First-principles data

With HSE06, we obtain for cubic In2HfBr6 (Fm-3m, No. 225) a calculated bandgap of 3.76 eV.
With r2SCAN, we obtain for orthorhombic Y2Ni2Ga (Immm, No. 71) an incompressibility of 99 GPa.
Calculations on orthorhombic CoMnO2 (Pmn2_1, No. 31) with r2SCAN+U yield a heat of formation of -1.56 eV per atom.
With PBE, we obtain for LiAlSi2N4 (Pc) a calculated bandgap of 4.33 eV.
Calculations on cubic Co2Si (Fm-3m, No. 225) with PBE yield a heat of formation of -0.20 eV per atom. In the lab, Co2Si (Pnma) shows a formation enthalpy of -27.6 kcal/mol (298 K, listed as formation energy).
Calculations on tetragonal MgCd2WO6 (I4/m, No. 87) with HSEsol yield a V/N of 11.2 Å³/atom.
With r2SCAN+U, we obtain for orthorhombic BaMo2O4 (Cmcm, No. 63) a mass per unit volume of 6.90 g/cc.
Calculations on tetragonal Ca2PtN2 (I4/mmm, No. 139) with r2SCAN yield a mass per unit volume of 6.27 g/cc, a formation energy ΔE_cp relative to the most competing phases of -12 meV per atom and a cohesive energy (E_coh) of 4.75 eV per atom.
Calculations on cubic CaMgNi4 (F-43m, No. 216) with PBEsol yield a net magnetic moment μ of 0.00 Bohr magnetons per atom.
With r2SCAN+rVV10, we obtain for tetragonal RaTe2 (I4/mcm, No. 140) a calculated bandgap of 0.85 eV.
With PBE, we obtain for NiRhF6 (R-3) a net magnetic moment μ of 0.38 Bohr magnetons per atom.
Calculations on cubic K4HfSe4 (P-43m, No. 215) with HSE06 yield a calculated minimum vertical gap between the valence and conduction bands of 3.04 eV, a mass per unit volume of 3.22 g/cc and a formation energy ΔE_cp relative to the most competing phases of 123 meV per atom.
With r2SCAN+U, we obtain for CoWCl5 (C2/m) a maximum local moment m_max of 2.65 μ_B, a μ_0M_s of 0.00 T and an energetic preference for ferromagnetism over the lowest-lying alternative ordering of -15 meV per magnetic atom.
With r2SCAN, we obtain for tetragonal FeGa2Se4 (I-42m, No. 121) a calculated minimum vertical gap between the valence and conduction bands of 0.66 eV.
With r2SCAN, we obtain for orthorhombic Li2PbO2 (Imm2, No. 44) a V/N of 12.1 Å³/atom.
With r2SCAN+rVV10, we obtain for monoclinic LiNbN2 (Pc, No. 7) a net magnetic moment μ of 0.00 Bohr magnetons per atom.
Calculations on triclinic B3O4NH2 (P1, No. 1) with HSE06 yield a calculated minimum vertical gap between the valence and conduction bands of 9.09 eV and a mass per unit volume of 2.99 g/cc.
Calculations on rhombohedral AcSI (R-3m, No. 166) with r2SCAN yield a heat of formation of -2.27 eV per atom.
With r2SCAN, we obtain for U2N3 (P-3m1) a maximum local moment m_max of 1.25 μ_B, a μ_0M_s of 0.51 T, an unsigned degree of spin polarisation at E_F of 100 % and an energetic preference for ferromagnetism over the lowest-lying alternative ordering of 102 meV per magnetic atom.
With r2SCAN+rVV10, we obtain for tetragonal Tl2HgGeTe4 (I-42m, No. 121) a mass per unit volume of 7.84 g/cc and a cohesive energy (E_coh) of 2.68 eV per atom.
With r2SCAN, we obtain for hexagonal Ta2NiC (P6_3/mmc, No. 194) a mass per unit volume of 13.55 g/cc, a formation energy ΔE_cp relative to the most competing phases of 203 meV per atom, a cohesive energy (E_coh) of 7.43 eV per atom and an electronic DOS g(E_F) of 0.30 per eV per atom.
With r2SCAN, we obtain for tetragonal Pa3Ge7Si2 (P4/mmm, No. 123) a heat of formation of -0.39 eV per atom.
With r2SCAN, we obtain for rhombohedral RbAgV2Se4 (R-3m, No. 166) a V/N of 22.6 Å³/atom.
Calculations on rhombohedral RbAsF6 (R-3, No. 148) with r2SCAN+rVV10 yield a net magnetic moment μ of 0.00 Bohr magnetons per atom.
With PBE, we obtain for tetragonal MgSn7 (I4/mmm, No. 139) a V/N of 27.2 Å³/atom.
Calculations on Rh4Pt2Al7 (P-1) with r2SCAN yield a V/N of 14.2 Å³/atom.
With r2SCAN, we obtain for CoNiB2 (Pmc21) a net magnetic moment μ of 0.00 Bohr magnetons per atom.
Calculations on orthorhombic Co2FeSb3O12 (P2_12_12, No. 18) with r2SCAN+U yield a net magnetic moment μ of 0.00 Bohr magnetons per atom.
Calculations on rhombohedral MnPtF6 (R-3, No. 148) with r2SCAN yield a mass per unit volume of 5.70 g/cc and a cohesive energy (E_coh) of 3.88 eV per atom. Measurements on it find a density of 5.64 g/cm³ (LiSbF6 type, powder).
With r2SCAN+rVV10, we obtain for AcThS3 (Pnma) a shear modulus of 46 GPa and a Young's modulus (Y) of 117 GPa.
Calculations on tetragonal Li5Fe3N4 (I-42m, No. 121) with r2SCAN yield a maximum local moment m_max of 3.01 μ_B and a μ_0M_s of 0.31 T.
With HSEsol, we obtain for monoclinic CuB2PS6 (C2, No. 5) a V/N of 16.1 Å³/atom.